Task: estimate the RPBE//r2SCAN+rVV10 result for the reaction Hf* + F* + HNMe2(g) → Hf(NMe2)* + HF(g) at a top Hf atom (originally bonded to 5 F and 1 O) on amorphous HfO2 with 6.7 F per nm² (1.19 nm² cell) (remark: not checked against measurements; one patch of a glass that a learned potential made; the surface is metastable, as it has a lower form).
Answer: reaction energy for uptake of the ligand 1.36 eV